Computed values

Q: What does r2SCAN give for the (100) surface plane of BaAg2SiSe2Te2 [C2] (slab thickness = 11.0 Å) (remark: doubtful: the cells may differ in a second way, such as a distortion that only some of them made, so their differences needn't come from the stated change)?
A: The electron affinity is 3.72 eV.

Q: What does HSE06 give for Zr2AgAl2 [P4/mbm] (remark: doubtful: it includes the strain energy of another functional's geometry)?
A: The formation enthalpy is -0.42 eV/atom.

Task: estimate the r2SCAN result for Ba2CoB2O6 [C2/m] (remark: not the ground state; doubtful).
Answer: directionally averaged hole effective mass (harmonic mean) 5.709 m₀

Task: estimate the PBEsol+U result for the (11-20) surface plane of NaFeO6I [P312] (slab thickness = 7.5 Å).
Answer: largest on-site spin moment 4.101 μB

Task: estimate the LAK result for MgYPd5AsP [P4mm].
Answer: formation enthalpy -0.73 eV/atom

Task: estimate the r²SCAN+SOC result for a Ge-for-Bi substitution (GeBi) (8-fold site) in BaCaZnBi2 [Cmc21] (substitution level 1/12) (remark: doubtful: it includes the strain energy of another functional's geometry).
Answer: substitution energy E_sub 0.57 eV

Q: What does PBEsol give for CoAlGe [P4/nmm]?
A: The K0 is 135 GPa.

Q: What does PBEsol give for B24C5As [P1] (two solute atoms near each other) (remark: doubtful: the reference from which the result counts may be unsound)?
A: The pair interaction energy E_int (negative values indicate attraction) is 0.500 eV.

Q: What does r²SCAN-L give for a neutral Mg vacancy in Mg2Ni3B [R-3m] (24-atom cell, from the pure elements) (remark: doubtful: it includes the strain energy of another functional's geometry)?
A: The defect formation energy is 1.42 eV.

Q: What does PBEsol give for a neutral La vacancy (VLa) in Cs2LaLuS4 [P-3m1] (32-atom host supercell, chemical potentials taken from the elemental phases)?
A: The defect formation energy is 9.96 eV.

Q: What does r2SCAN give for a Li-for-Al substitution (LiAl) in wurtzite aluminium nitride [P63mc] (substitution level 1/36)?
A: The net spin magnetic moment per cell is 2 μB and the largest on-site spin moment is 0.460 μB.

Q: What does LAK give for the (100) surface plane of SrCaGe [P4/nmm] (slab thickness = 22.0 Å)?
A: The IP is 2.97 eV.

Q: What does PET-MAD-S 1.6+D3(BJ) (machine-learned potential) give for Cd2Si2PAs3 [C2]?
A: The K0 is 70 GPa.

Q: What does r2SCAN give for Y4CS3 [I4/mmm]?
A: The volume per atom is 20.2 A^3/atom.

Q: What does r²SCAN+rVV10 give for the (010) surface plane of Nb2W2Mo [Fmm2] (slab thickness = 4.5 Å)?
A: The N(E) within ~0.2 eV of EF is 1.063 states/eV per atom.

Q: What does r2SCAN give for an Au-for-Hf substitution (AuHf) (15-fold site) in Hf5Ge3 [P63/mcm] (substitution level 1/20)?
A: The N(E) within ~0.4 eV of EF is 0.457 states/eV per atom.

Q: What does PBEsol give for a neutral Sb-on-In antisite (site 2 of 3) in In6As5Sb [C2] (36-atom cell, from the pure elements) (remark: doubtful)?
A: The defect formation energy is 1.49 eV.

Q: What does PBEsol give for Ca8PtIn2 [C2/m] (remark: without LO-TO splitting)?
A: The highest-frequency Γ mode without LO–TO splitting is 203 1/cm.

Q: What does HSE12 give for W4STe7 [Pm]?
A: The calculated largest gap near EF is 1.168 eV and the calculated energy of the lowest unoccupied state relative to the highest occupied state is 1.168 eV.

Q: What does OFR2 give for a Ti-for-Ga substitution (TiGa) in L12 Fe3Ga [Pm-3m] (25% Ti doping) (remark: doubtful)?
A: The N(E) within ~0.4 eV of EF is 0.694 states/eV per atom, the spin polarization P close to the Fermi level is -44.69 %, the net spin magnetic moment per cell is 26.52 μB and the largest on-site spin moment is 2.324 μB.

Task: estimate the vdW-DF-C09 result for the (110) surface of VRh3Ga2 [P4/mmm] (8.0 Å film) (remark: doubtful: it includes the strain energy of another functional's geometry).
Answer: E_surf 2.14 J m⁻²

Task: estimate the PET-OMat-S (machine-learned potential) result for the (100) surface plane of LuMn2Ge2 [I4/mmm] (slab thickness = 7.7 Å).
Answer: E_surf 1.60 J m⁻²

Q: What does PBEsol give for Cs2MgMnCl6 [I4/mmm]?
A: The largest on-site spin moment is 4.443 μB.

Q: What does r2SCAN give for a neutral La vacancy in LaRu2GeSi [I4mm] (25-atom cell)?
A: The N(E) within ~0.4 eV of EF is 0.466 states/eV per atom.